At the r²SCAN ΔSCF on r²SCAN+rVV10 geometries level, a surface Ir atom (bonded to 9 Ir, and to C of the adsorbate; 1.1 Å below the adsorbate-free surface's top heavy atom) beside reacted CH2 (split into CH (on Ir and O) and H (on Ir)) on Ir(111)-(2×2) with 0.25 ML of O in fcc sites (coverage 0.98 × 10¹⁴ cm⁻²) (remark: other products may be lower) shows an Ir 4f7/2 binding energy (referenced to the Fermi level, calibrated to one measured line) of 60.77 eV, a ΔBE(Ir 4f7/2) vs. the substrate peak of -0.04 eV, an initial-state Ir 4f7/2 chemical shift referenced to the substrate signal of -0.28 eV and a final-state contribution to the Ir 4f7/2 core-level shift relative to the substrate peak of 0.24 eV.